At the LAK on r2SCAN geometries level, Si₃Ge (P-4m2) doped with 1.9×10²⁰ cm⁻³ phosphorus (0.521% of the Si sites) (ordered alloy, periodic array of neutral dopants, site beside 4 Si, at the undoped r2SCAN lattice, site symmetry -42m, no spin-orbit coupling) (remark: the same calculation in HSE06 missed its lab check; another form is close in energy, and other methods may prefer it) shows an optical effective mass (undoped host with as many electrons in rigid bands) of 0.443 m_e and a unscreened plasma energy (undoped host with as many electrons in rigid bands) of 0.766 eV.
At the DD-r2SCAN level, a substitutional P impurity at the Si site paired with H at an interstitial site in alpha-quartz SiO₂ (net spin 0 μB at charge +2 and 1 μB at charge +1) (remark: it has rearranged away from the named sites; one charge is never the lowest (negative U); the pair isn't bound at some charges; such values missed their lab check) shows a vertical photoionization energy (electron release from charge +1) of 10.23 eV and a vertical emission energy if radiative (hole capture at charge +1) of 0.35 eV.
According to r2SCAN+rVV10 on rev-vdW-DF2 geometries, an ordered monolayer of the thiol C6HF5S (R-SH → RS* + ½ H2, R = pentafluorophenyl) on clean Ir(111) (3.14 molecules per nm², 2 per cell) (remark: this kind of calculation missed its lab check; such changes were mostly too negative; a ring has leant over, and binds through its carbons) has a change in work function on coating of -0.43 eV.
At the r2SCAN ΔSCF on r2SCAN+rVV10 geometries level, a Zn atom (in CH3Zn; bonded to C, and to 3 Co of the surface) of reacted ZnMe2 (split into CH3Zn (on Co) and CH3 (on Co)) on clean Co(0001) (coverage 1.19 per nm²) (remark: not checked against measurements; other products may be lower) shows a core-level Zn 2p3/2 binding-energy shift (relative to Zn bonded to 2 C in gaseous ZnMe2, after adding the adsorbate-free surface's work function) of -2.49 eV, an initial-state part of the Zn 2p3/2 shift (relative to Zn bonded to 2 C in gaseous ZnMe2, after adding the adsorbate-free surface's work function) of 0.71 eV and a final-state (screening) part of the Zn 2p3/2 shift (relative to Zn bonded to 2 C in gaseous ZnMe2, after adding the adsorbate-free surface's work function) of -3.20 eV.
At the r2SCAN+rVV10 on r2SCAN geometries level, the recoil ejection of AlF from the surface of pristine Al(100) after an uptake of 9.4 F atoms nm⁻² (kick along the outward normal to the group AlF as a whole, which has 4 Al-F bonds to the surface and whose Al lies 2.09 Å below the highest atom, 1.27 nm² cell at 0 K) (remark: the same calculation in r2SCAN missed its lab check on differences between elements' cohesive energies) shows a frozen-atom removal energy (to take neutral AlF far away with every atom frozen) of 7.57 eV.
According to r2SCAN ΔSCF on r2SCAN+rVV10 geometries, a Cl atom (bonded to 2 Ga of the surface; one of 2 alike) of reacted SiCl4 (split into Cl2Si (on O) and 2 × Cl (on Ga)) on bare β-Ga2O3(010) (coverage 0.73 per nm²) (remark: not checked against measurements; the surface is metastable, as it has a lower form; other products may be lower) has a core-level Cl 2p3/2 binding-energy shift (relative to Cl bonded to Si in gaseous SiCl4) of -1.31 eV, an initial-state part of the Cl 2p3/2 shift (relative to Cl bonded to Si in gaseous SiCl4) of 0.35 eV and a final-state (screening) part of the Cl 2p3/2 shift (relative to Cl bonded to Si in gaseous SiCl4) of -1.66 eV.
At the r²SCAN level, an O vacancy holding one H (charge 0; as H on metal; the missing O was bonded to 4 Ga; nearest metals Ga at 1.7 Å, Ga at 2.0 Å, Ga at 2.1 Å, Ga at 2.1 Å and Ga at 3.3 Å) in amorphous In-Ga mixed oxide with a molar In-to-Ga ratio of 1:2 (remark: not checked against measurements; a learned potential made the glass; this form is never the stable one in HSE06) shows a standard deviation of the whole ESR pattern from In, Ga and H hyperfine splittings of 72.3 mT, a standard deviation of the whole ESR pattern from In, Ga and H hyperfine splittings (without the nucleus that adds most) of 37.2 mT and a participation ratio of the spin (as a share of a cell of about 180 atoms) of 0.042.
According to DD-r2SCAN + one-dimensional multiphonon theory with HSE06 coupling, a substitutional Pd atom in Ge (net spin 1 μB at charge +1 and 0 μB at charge 0) (remark: the spin is unsure; such values missed their lab check badly, and real capture can be far faster) has a direct multiphonon capture cross-section at 300 K (hole capture at charge 0) of 1.1e-13 cm².